Q: What does DFT (r2SCAN) give for NiPd5S (P4/mmm)?
A: The logarithmic volume derivative of the magnetic moment is 0.44 and the incompressibility K is 161 GPa.